Simulation summary

## Sc2La2Si2O [I4/mmm], gap: HSE06
Meep, on PBEsol results
reticle-induced offset in best focus between two pitches: 10.0 nm
image contrast of the mask's dense lines: 92.4 %

## FeMoTa6 [I4/mmm], gap: HSE06
Meep, on r2SCAN results
reticle-induced offset in best focus between two pitches: 9.5 nm
image contrast of the mask's dense lines: 91.4 %

## Ni3Co2 [I4/mmm], gap: HSE06
Meep, on PBEsol results
reticle-induced offset in best focus between two pitches: 10.2 nm
image contrast of the mask's dense lines: 93.3 %

## Nb2MoB2 [P4/mbm], gap: HSE06
an index that was given by hand results
remark: with an index that was given by hand
reticle-induced offset in best focus between two pitches: 8.6 nm
film thickness required to reach an optical density of 3 at 193 nm: 43 nm
image contrast of the mask's dense lines: 92.9 %
193 nm refractive index (RI) of the film: 1.62
thin-film extinction coefficient (k) at λ = 193 nm: 2.47

## Hf2AlC MAX phase [P63/mmc], gap: HSE06
Meep, on r2SCAN results
reticle-induced offset in best focus between two pitches: 6.6 nm
image contrast of the mask's dense lines: 95.6 %

## double perovskite OsFeCa2O6 [P21/c], gap: HSE06
an index that was given by hand results
remark: with an index that was given by hand
reticle-induced offset in best focus between two pitches: 12.7 nm
film thickness required to reach an optical density of 3 at 193 nm: 111 nm
image contrast of the mask's dense lines: 99.7 %
193 nm refractive index (RI) of the film: 3.40
thin-film extinction coefficient (k) at λ = 193 nm: 0.89

## Ta3Te2 [I4/mmm], gap: HSE06
Meep, on r2SCAN+rVV10 results
reticle-induced offset in best focus between two pitches: 8.9 nm
image contrast of the mask's dense lines: 92.2 %

## CoYSb2 [P4/nmm], gap: HSE06
Meep, on r2SCAN results
reticle-induced offset in best focus between two pitches: 8.4 nm
image contrast of the mask's dense lines: 93.6 %